Simulation summary

Calculations on sphalerite-type cadmium(II) selenide(110) surface (10.7 Å film) with PBEsol yield a surface energy of 0.3 J/m^2.
With PBEsol, we obtain for the (11-20) surface of RhCo (space group R-3m) (7.8 Å film) a surface energy of 2.6 J/m^2.
With PBEsol, we obtain for NiCu2Al(110) surface (space group F-43m) (6.0 Å film) a surface energy of 1.8 J/m^2.
With WC, we obtain for zinc-blende mercury(II) selenide(110) surface (13.1 Å film) (remark: doubtful: it includes the strain energy of another functional's geometry) a surface energy of 0.2 J/m^2.
With WC, we obtain for the (100) surface of CaAg (space group Cmcm) (8.2 Å film) (remark: doubtful: it includes the strain energy of another functional's geometry) a surface energy of 0.7 J/m^2.
With PBE, we obtain for K2Au3(100) surface (space group Immm) (7.3 Å film) (remark: doubtful: it includes the strain energy of another functional's geometry) a surface energy of 0.4 J/m^2.
With PBEsol, we obtain for In3GaAlP5(010) surface (space group Imm2) (8.1 Å film) a surface energy of 0.8 J/m^2.
With LDA, we obtain for zinc-blende aluminum monophosphide(110) surface (7.8 Å film) (remark: doubtful: it includes the strain energy of another functional's geometry) a surface energy of 1.1 J/m^2.
Calculations on Na2LiRh3O6(010) surface (space group C2/m) (14.1 Å film) with revPBE (remark: doubtful: it includes the strain energy of another functional's geometry) yield a surface energy of 1.5 J/m^2.
Calculations on hcp elemental ruthenium(0001) surface (17.0 Å film) with MS2 (remark: doubtful: it includes the strain energy of another functional's geometry) yield a surface energy of 3.1 J/m^2.
Calculations on GeC5(11-20) surface (space group P3m1) (8.3 Å film) with PBEsol yield a surface energy of 0.6 J/m^2.
In experiments on Si3N4 (phase not stated), the mean surface energy is 1.8 J/m² (clean powder). Calculations on β-trisilicon tetranitride(0001) surface (7.3 Å film) with BLYP (remark: doubtful: it includes the strain energy of another functional's geometry) yield a surface energy of 2.6 J/m^2.